First-principles data

An aluminum-on-silicon substitution complexed with an aluminum-on-silicon substitution in β-SiC (3C polytype, charge -1, spin 1/2, about C2v symmetry, nucleus: Si with 4 C at 1.85 to 1.89 Å, 3.57 Å from the atom with the most spin, mean of 4 alike) was studied in DD-PBE0 on HSE06 geometries (remark: the isotropic part lacks core polarization), where its isotropic ²⁹Si hyperfine coupling a equals 7.34 MHz and its axial ²⁹Si hyperfine coupling b (A∥ = a + 2b) equals -0.17 MHz.